Simulation summary

## Mg2PdAl in P63/mmc, (0001) surface, 12.9 Å film
PET-MAD-S 1.6 (machine-learned potential) results
surface energy: 0.92 J/m2

## InGaSb2 in Pmc21, (110)-oriented surface, film thickness 15.4 Å
r2SCAN+SOC results
remark: doubtful: it includes the strain energy of another functional's geometry
surface energy: 0.44 J/m2

## HfRh2Al5 in I4/mmm, (100)-oriented surface, film thickness 4.1 Å
PBEsol results
surface energy: 2.06 J/m2

## MgZnSe2 in I-42d, (110)-oriented surface, film thickness 4.1 Å
OFR2 results
remark: doubtful: it includes the strain energy of another functional's geometry
surface energy: 0.41 J/m2

## CaSc4Zn5 in P4/mmm, (101) surface, 9.9 Å film
PBEsol results
surface energy: 1.49 J/m2

## CrIr3 in Pm-3m, (111)-oriented surface, film thickness 4.4 Å
MACE-MPA-0 (machine-learned potential) results
surface energy: 2.43 J/m2

## YIrPtSi2 in P4/nmm, (100)-oriented surface, film thickness 6.1 Å
PBEsol results
surface energy: 1.98 J/m2

## FePtNi2 in I-4m2, (100) surface, 7.3 Å film
HSE06 results
remark: doubtful: it includes the strain energy of another functional's geometry
surface energy: 1.97 J/m2

## Cs2K2CdP2 in R-3m, (11-20)-oriented surface, film thickness 11.5 Å
HSE06 results
surface energy: 0.24 J/m2

## Sr2MgZn in Fm-3m, (110)-oriented surface, film thickness 11.2 Å
TM results
remark: doubtful: it includes the strain energy of another functional's geometry
surface energy: 0.63 J/m2

## Y2ZnSn in P21/m, (010)-oriented surface, film thickness 6.3 Å
PBEsol results
surface energy: 1.19 J/m2

## In3Ga2P2Sb3 in R3m, (11-20) surface, 8.6 Å film
PBEsol results
surface energy: 0.40 J/m2

## LaFe2PN in Cmcm, (100) surface, 7.5 Å film
r2SCAN results
surface energy: 1.80 J/m2

## Mg5Pt2 in C2/c, (001)-oriented surface, film thickness 3.7 Å
HISS results
remark: doubtful: it includes the strain energy of another functional's geometry
surface energy: 1.03 J/m2

## Sc4In2O in I4/mmm, (001)-oriented surface, film thickness 15.1 Å
WC results
remark: doubtful: it includes the strain energy of another functional's geometry
surface energy: 0.78 J/m2

## MgHfAs2 in R-3m, (10-10)-oriented surface, film thickness 5.5 Å
HSE06 results
remark: doubtful: it includes the strain energy of another functional's geometry
surface energy: 1.09 J/m2

## CoPt4Ni4 in I4/mmm, (100)-oriented surface, film thickness 11.9 Å
PBEsol results
surface energy: 2.51 J/m2

## Nb8Fe in Fmmm, (001)-oriented surface, film thickness 13.6 Å
HSEsol results
remark: doubtful: it includes the strain energy of another functional's geometry
surface energy: 2.61 J/m2

## MnGaGe in I4/mmm, (001)-oriented surface, film thickness 23.0 Å
PBEsol results
surface energy: 1.33 J/m2

## Rb2CrCl4 (rubidium tetrachlorochromate(II)) in I4/mmm, (100)-oriented surface, film thickness 9.9 Å
HSE12s results
remark: doubtful: it includes the strain energy of another functional's geometry
surface energy: 0.14 J/m2

## CuAlGe in F-43m, (110) surface, 8.1 Å film
r2SCAN results
surface energy: 1.01 J/m2

## Zr8Au in I4/mmm, (100)-oriented surface, film thickness 4.8 Å
r2SCAN+SOC results
remark: doubtful: it includes the strain energy of another functional's geometry
surface energy: 1.83 J/m2

## ScTaO4 in P21, (001) surface, 10.3 Å film
r2SCAN results
surface energy: 1.94 J/m2

## La2GaAl2Ge in P-6m2, (11-20)-oriented surface, film thickness 8.6 Å
HSE06 results
remark: doubtful: it includes the strain energy of another functional's geometry
surface energy: 1.27 J/m2

## Cd5Se4Te in I-4, (100)-oriented surface, film thickness 9.7 Å
GAM results
remark: doubtful: it includes the strain energy of another functional's geometry
surface energy: 0.52 J/m2

## ZrCuAl in P-6m2, (11-20) surface, 8.4 Å film
r2SCAN-L results
remark: doubtful: it includes the strain energy of another functional's geometry
surface energy: 1.86 J/m2

## TaWN in P31m, (10-10)-oriented surface, film thickness 13.5 Å
MACE-MPA-0 (machine-learned potential) results
surface energy: 2.26 J/m2

## Sc8RuCu2 in C2/m, (110)-oriented surface, film thickness 13.4 Å
HSEsol results
remark: doubtful: it includes the strain energy of another functional's geometry
surface energy: 1.68 J/m2

## TiNbVIr in F-43m, (110)-oriented surface, film thickness 8.7 Å
HSE06 results
remark: doubtful: it includes the strain energy of another functional's geometry
surface energy: 2.61 J/m2

## RhPtGe2 in Pmn21, (010)-oriented surface, film thickness 11.1 Å
r2SCAN+rVV10 results
remark: doubtful: it includes the strain energy of another functional's geometry
surface energy: 2.30 J/m2

## TaNbMoP3 in Cm, (010)-oriented surface, film thickness 6.5 Å
HSE06 results
remark: doubtful: it includes the strain energy of another functional's geometry
surface energy: 2.65 J/m2

## NaYSSe in R3m, (11-20)-oriented surface, film thickness 6.0 Å
HISS results
remark: doubtful: it includes the strain energy of another functional's geometry
surface energy: 0.94 J/m2